Calculated properties

DFT-PBE gives the (10-11) surface of GeSb2Te4 in R-3m (3.7 Å film) (remark: doubtful: it includes the strain energy of another functional's geometry) an E_surf of 0.30 J m⁻².
EAM (force field) predicts that the (110) surface of WCuAl4 in Cmme (9.0 Å film) has an E_surf of 1.29 J m⁻².